crystal, space group, method, remark, E_form [eV per atom]
trigonal Mo2HfSiC4, P3m1, SevenNet-l3i5 (machine-learned potential), doubtful: it relaxed to a cell whose proportions differ from the given one's by over 8%, 0.15
ScHf3N4, Cmmm, HSE06 hybrid DFT, -, -1.89
tetragonal CuLaAg, P4/nmm, DFT (PBEsol), -, -0.11
tetragonal CsHI2, I4/mcm, DFT (PBEsol), -, -0.98
monoclinic HgBa2O2Cl2, C2/m, r2SCAN+D3(BJ), doubtful: it includes the strain energy of another functional's geometry, -2.38
triclinic GaPSSe3, P1, vdW-DF-cx, -, -0.34
tetragonal RuCrZrV, P4mm, r2SCAN meta-GGA, doubtful, -0.16
trigonal C2NbMo3, P-3m1, vdW-DF-cx, doubtful: it includes the strain energy of another functional's geometry, -0.28
Au2AgGa2, P-3m1, r2SCAN-L, -, -0.12
monoclinic Zn2Ba3P4, C2/m, HSE06 hybrid DFT, -, -0.97
trigonal Cd2Pd2MgBa, P-3m1, r2SCAN-L, -, -0.45
tetragonal In2N, I41/amd, r2SCAN meta-GGA, -, 0.39
orthorhombic CuPd2Ca2, Immm, DFT (PBEsol), -, -0.54
antiperovskite Sr3SnO, Pm-3m, DFT (PBEsol), -, -1.59
tetragonal In2NaRbSi2, P4mm, r2SCAN meta-GGA, -, -0.01
rhombohedral Cd4MgS2Te3, R3m, LAK, doubtful: it includes the strain energy of another functional's geometry, -0.78
monoclinic TaAlSe4, P2/c, r2SCAN meta-GGA, -, -0.76
trigonal Ga3Pd2, P-3m1, r2SCAN meta-GGA, -, -0.54
VNb2TaC4, Pmmm, DFT (PBEsol), -, -0.58
rhombohedral Ba4N2FI, R-3m, DFT-LDA, -, -1.97
rhombohedral GaZr2C, R3m, BLYP, -, -0.76
TiIrSi, P-62m, MACE-MPA-0 (machine-learned potential), -, -0.95
triclinic GaKCs3I5, P1, DFT (PBEsol), -, -1.41
monoclinic Ni3Ti2, C2/m, AM05, doubtful: it includes the strain energy of another functional's geometry, -0.38
monoclinic GaInSb2, P2/m, r2SCAN meta-GGA, -, 0.07
tetragonal AuLa2CaSr, P4/mmm, MACE-MPA-0 (machine-learned potential), -, -0.21
CaAg2Ga3, P6/mmm, DFT (PBEsol), -, -0.30
CsAgSn2O3, C2, MACE-MPA-0 (machine-learned potential), -, -1.13
Ag5AlF8, C2/m, DFT (PBEsol), -, -1.61
rhombohedral AgCa2LiBr6, R3, DFT (PBEsol), -, -1.71
rhombohedral Ni3RhLu2, R-3m, r2SCAN meta-GGA, -, -0.57
tetragonal SnAlZr4, I422, mBEEF, doubtful: it includes the strain energy of another functional's geometry, -0.47